Simulation summary

## InAl6P7 (R3m)
PET-OMat-S+D3(BJ) (machine-learned potential) results
formation enthalpy: -0.51 eV per atom

## A15 Nb3Pt (Pm-3n)
DFT (LDA) results
bulk modulus: 237 GPa

## tetragonal CdZnSnSe4 (I-4), +1% biaxial strain parallel to (001)
DFT-r2SCAN results
perpendicular strain ε_⊥ along the (001) normal: -1.113 %

## monoclinic Ti2N2O (C2/m)
DFT-HSE06 results
remark: without LO-TO splitting
highest optical phonon frequency at Γ: 716 cm-1

## hexagonal Hf2CSb (P6_3/mmc)
DFT-PBEsol results
bulk modulus: 154 GPa

## cubic Cs3NaSe (Pm-3m)
DFT-PBEsol results
remark: without LO-TO splitting
highest optical phonon frequency at Γ: 95 cm-1

## tetragonal TiW2 (I4/mmm)
DFT-PBEsol results
density of states within about 0.2 eV of the Fermi energy: 0.961 states/eV per atom
Fermi velocity averaged over the Fermi surface: 4.407 10⁵ m/s
direction-averaged ω_p: 6.429 eV
bare in-plane plasma frequency ω_p,ab: 7.148 eV
Drude plasma energy ħω_p along the c axis: 4.670 eV
direction-averaged resistivity scaling figure of merit (ρ_0λ): 6.614 10⁻¹⁶ Ω m²

## trigonal PdAg2Br6 (P-31m)
r2SCAN+rVV10 results
remark: doubtful: it includes the strain energy of another functional's geometry
formation enthalpy: -0.56 eV per atom